We ran HSE06 hybrid DFT on the (010) surface of KNaTl2O2 (Cm) (5.3 Å film) and found that its electron affinity is 2.16 eV. We ran r²SCAN+rVV10 on a Mn-for-Si substitution (MnSi) (site 2 of 5) in 15R-SiC (R3m) (1 in 20) and found that its calculated widest gap near the Fermi level is 0.501 eV and its calculated gap between filled and empty levels is 0.000 eV. Experiment gives undoped SiC (15R, R3m) a band gap of 3.05 eV (indirect, exciton gap). We ran HSE06 hybrid DFT on the (100) facet of NiCu3 (I4/mmm) (8.9 Å film) and found that its work function is 4.53 eV. When a neutral Rb-on-La antisite defect (RbLa) in Rb2LaBiSe4 (P2/m) (32-atom cell) is calculated with DFT (PBEsol) (remark: doubtful), the net spin moment of the cell is 0.376 μB and the largest spin moment on one atom is 0.022 μB. When LaY2IrO7 (Cmcm) is calculated with AM05 (remark: doubtful: it includes the strain energy of another functional's geometry), the energy of mixing from La3IrO7 and Y3IrO7 in the Cmcm structure is -25.06 meV/atom. We ran HSE06 hybrid DFT on the (100) facet of Hg3ZnTe4 (I-42m) (16.0 Å film) and found that its calculated smallest direct gap is 1.358 eV. We ran r2SCAN meta-GGA on the (100) surface of NaFeF3 (Pnma) (5.7 Å film) and found that its surface energy is 0.52 J/m2. We ran N12 on the (110) facet of Fe4CoSi (P4/mmm) (7.9 Å film) and found that its density of states within about 0.2 eV of the Fermi level is 0.900 states/eV per atom, its spin polarisation near the Fermi level is -54.10 % and its largest spin moment on one atom is 2.664 μB. When CoSn2 (I4/mcm) is calculated with r²SCAN+rVV10, the calculated band gap is 0.00 eV. We ran DFT (PBEsol) on the (11-20) facet of Ba2RhNi (R3m) (6.4 Å film) (remark: doubtful) and found that its net magnetic moment is 0.03 μB/atom. When TiWCr2N2 (P4mm) is calculated with DFT (PBEsol), the formation energy is -0.79 eV/atom. We ran HISS on Na8SbSe7 (P-6m2) (close pair) and found that its calculated gap between filled and empty levels is 0.693 eV, its net spin moment of the cell is 2 μB and its largest spin moment on one atom is 0.392 μB.